DFT results

Cu2RuSc8 (C2/m, #12) | r2SCAN meta-GGA | density of states within about 0.4 eV of the Fermi energy: 0.721 states/eV per atom